Simulation summary

* Cu2ThK2S4 (C2/m): SG4 (remark: doubtful: it includes the strain energy of another functional's geometry) formation energy per atom -1.19 eV atom⁻¹
* Mg2ZnP2 (Ibam): HSE06 (remark: doubtful: it includes the strain energy of another functional's geometry) formation energy per atom -0.51 eV atom⁻¹
* VTlF8 (Amm2): PBEsol formation energy per atom -2.31 eV atom⁻¹
* Ga2ZnGeO6 (R3): LDA formation energy per atom -2.15 eV atom⁻¹
* Pd4La2P3 (I-4m2): HSE06 formation energy per atom -1.30 eV atom⁻¹
* ordered Sn0.5Si0.5O2 (F-43m): HSE06 formation energy per atom -2.07 eV atom⁻¹
* MoLu3O (R-3c): r²SCAN formation energy per atom -1.10 eV atom⁻¹
* RhIr3La2Ge4 (P-4m2): r²SCAN formation energy per atom -0.92 eV atom⁻¹